Simulation summary

MoO₇P₂ (C2) / r2SCAN+U / shear modulus 50 GPa / Young's modulus 134 GPa